underdense amorphous InGaZnO4 of density 5.24 g/cm³, O atom (of a hydroxyl; neighbours Ga at 1.88 Å (which has 4 O), Zn at 2.17 Å (4 O); H at 0.972 Å; 0.97 Å from the defect) at interstitial H (charge +1; as a hydroxyl; nearest metals Ga at 2.4 Å, Zn at 2.7 Å, Zn at 2.9 Å, Zn at 2.9 Å and Ga at 3.1 Å) by LAK ΔSCF on r²SCAN geometries (remark: a learned potential made the glass; without the cell's charged background, about 0.2 eV higher per unit of positive charge) -> O 1s core-level shift (CLS) from the mean O binding energy in the pristine film 1.86 eV
(101) surface of α-cristobalite SiO2 with 4.9 F/nm², ligand transfer F* + HCl → Cl* + HF, which hands Cl to a top Si atom (originally bonded to 3 O and 1 F), 1.63 nm² supercell by transition-state theory on ωB97M-V//r²SCAN+rVV10 with a CCSD(T) cluster correction (remark: r2SCAN+rVV10 missed its lab check on barriers) -> lg(r/s⁻¹) per free surface site at 150 °C, starting from the gas at a pressure of 1 Torr -19.8, lg(r/s⁻¹) per free surface site at 250 °C, starting from the gas at a pressure of 1 Torr -15.5, lg(r/s⁻¹) per free surface site at 350 °C, starting from the gas at a pressure of 1 Torr -12.6, lg(k/s⁻¹) at 150 °C, reactant already adsorbed -13.2, lg(k/s⁻¹) at 250 °C, reactant already adsorbed -8.6, lg(k/s⁻¹) at 350 °C, reactant already adsorbed -5.5
one tin atom incorporated on the silicon sublattice of CoSi at 0.6 Å below the Co/Si-terminated (100) face, tin relaxes away from the ideal site by r²SCAN+rVV10 on rescaled rev-vdW-DF2 geometries (remark: the same calculation in rev-vdW-DF2 missed its lab check on pure metals; the slab may have a lower magnetic state; the clean slab may be magnetic) -> substitutional defect formation energy with chemical potentials from solid α-Sn and solid Si 1.04 eV
an extra Ru atom in amorphous Hf2Si2O5N2, charge 0, mean over cells' lowest sites by PBEsol on r²SCAN geometries (remark: not checked against measurements; a learned potential made the glass) -> solution energy with bulk ruthenium as the reference state 2.74 eV, solution energy relative to a free Ru atom -5.02 eV
Cl at the Σ13 (510)[001] symmetric tilt grain boundary in bcc Mo, substituting for Mo, 1.32 solute atoms per nm² by r2SCAN -> d_min(Cl-Mo) 2.33 Å, net atomic charge of the Cl solute from Bader analysis -0.80 e, normal expansion relative to the clean grain boundary 0.03 Å
Rh(Me-amd) adsorbed on Si-terminated MnP-type RhSi(011) (axes b < a < c), Me-amd: N,N'-dimethylacetamidinate by rev-vdW-DF2 -> d_min(Rh–Si), adsorbate Rh to surface Si 2.28 Å, shortest adsorbate-surface Rh-Rh bond length 2.67 Å, d_min(N–Si), adsorbate N to surface Si 1.82 Å, intramolecular Rh–N bond length of the adsorbed species 2.10 Å, longest intra-adsorbate C-N bond length 1.47 Å, C-C bond length of the adsorbed species 1.51 Å
rutile SnO2 in P42/mnm, Ni on Sn's site by r2SCAN (remark: this charge state isn't settled) -> Bader charge on Ni for defect charge state q = +2 1.58 e, Bader charge on Ni for defect charge state q = -1 1.53 e
CH3OH adsorbed on Al3Sc(111) exposing both Al and Sc atoms by detailed balance with unit sticking on RPBE//rev-vdW-DF2 (remark: the same calculation in rev-vdW-DF2 missed its lab check on binding energies) -> log₁₀ of the desorption rate coefficient in s⁻¹ at 200 °C 12.0, log₁₀ of the desorption rate coefficient in s⁻¹ at 300 °C 12.5, log₁₀ of the desorption rate coefficient in s⁻¹ at 400 °C 12.9
amorphous In-Ga-Zn oxide (In:Ga:Zn = 10:1:1), mean spectrum of 8 random O atoms, defect-free, quenched sample 2, 1 eV broadening, energy scale calibrated to ZnO's measured peak by r²SCAN with a full core hole (remark: not checked against measurements; a learned potential made the glass) -> O K-edge absorption cross section at the 1st of 2 peaks 0.95 Mb, oxygen K-edge photoabsorption cross section at peak 2 of 2 0.74 Mb
a-HfO2 (6.7 OH/nm²), H2O adsorbed on a full inhibitor layer of bis(dimethylamino)dimethylsilane (bound by SiMe2(NMe2)2 + H* → SiC4H12N* + C2H7N; 1.7 per nm²), surface cell area 1.19 nm² by ωB97M-V//r²SCAN+rVV10 (remark: r2SCAN+rVV10 missed its lab check on layers' densities and losses; one patch of a glass that a learned potential made) -> adsorption energy for molecular (undissociated) adsorption, negative if favorable -0.58 eV
the reaction WO2Cl2* + AlH3* → AlH3Cl* + WO2Cl* on W(110) by rev-vdW-DF2 -> breaking W-Cl bond distance at the TS 2.59 Å, chlorine-aluminum distance in the activated complex (bond being formed) 2.98 Å, magnitude of the imaginary frequency at the transition state in the rigid-slab approximation 72 cm^-1, Bader charge on the adsorbate in the transition state (net) -1.70 e, ΔZPE‡ (forward) 0.00 eV
gas-phase dissociative electron attachment e⁻ + InMe(SiH3) → InMe⁻ + SiH3 by ωB97M-V//ωB97X-D3(BJ) (remark: not checked against measurements) -> thermochemical onset at 0 K 1.03 eV